First-principles data

InGaZnO4 in No. 10, Ga-vacancy pair (GaZn–VZn), Ga and Zn ordered in rows, charge 0, spin 1/2, about Cs symmetry, nucleus: Ga with 5 O at 1.88 to 2.05 Å, part of the defect, 4.85 Å from the atom with the most spin by r2SCAN on HSE06 geometries (remark: this charge is never the stable one; the isotropic part lacks core polarization; in a test radical the isotropic part was over 25% off the all-electron value) → isotropic ⁶⁹Ga hyperfine coupling a -4.06 MHz, axial ⁶⁹Ga hyperfine coupling b (A∥ = a + 2b) 0.20 MHz